Simulation summary

compound, symmetry, system, functional, remark, log10 of the equilibrium association constant K = [XY]/([X][Y]) in dilute solution at 100 °C (pair and free-solute concentrations per host atom), log10 of the equilibrium association constant K = [XY]/([X][Y]) in dilute solution at 400 °C (pair and free-solute concentrations per host atom)
Ru (ruthenium metal), "P63/mmc, #194", "chlorine-fluorine complex with each atom occupying its own ruthenium vacancy in an off-centre position, supercell size: 96 sites", RPBE on rescaled r2SCAN geometries, "not checked against measurements; may include binding to the vacancies beside the guests; the two sharing one site, which wasn't tried, may be lower; only an order of magnitude, with no vibrational entropy", 18.4, 10.4
Mo (molybdenum), "Im-3m, #229", "Si_Mo-O_i pair, supercell size: 108 sites", PBEsol on rescaled r2SCAN geometries, "not checked against measurements; the interaction reaches far, so further shells and periodic images may matter; only an order of magnitude, with no vibrational entropy", 11.4, 6.5
Cu (copper), "Fm-3m, #225", "pair of substitutional magnesium atoms on the Cu sublattice, supercell size: 108 sites", RPBE on rescaled r2SCAN geometries, "not checked against measurements; only an order of magnitude, with no vibrational entropy", 1.3, 1.3